DFT results

transition-state theory on optB88-vdW//r²SCAN+rVV10 run on methylated amorphous SiO2 (a model of SiOCH), with 2.8 Si-CH3 and 1.4 OH per nm², reaction O-H* + Ru(EtCp)2 → O-Ru(EtCp)* + EtCpH (Ru(EtCp)2 = bis(ethylcyclopentadienyl)ruthenium) at a full inhibitor layer of 1,3-dimethylimidazol-2-ylidene (bound by IMe + H* → C5H9N2*; 0.7 per nm²), 1.45 nm² cell, gas at 10 Pa (remark: not checked against measurements; one patch of a glass that a learned potential made; the slab may have a lower form; with estimated vibrations) finished: log10 of net reaction events per site per second at 150 °C, disregarding competing reactions = -16.1, log10 of net reaction events per site per second at 250 °C, disregarding competing reactions = -12.2, log10 of net reaction events per site per second at 350 °C, disregarding competing reactions = -9.7